Cl atom loss from gaseous BCl2(OSiH3) to form BCl(OSiH3) by CCSD(T)//ωB97X-D3(BJ) (remark: not checked against measurements) => 0 K bond dissociation energy 5.10 eV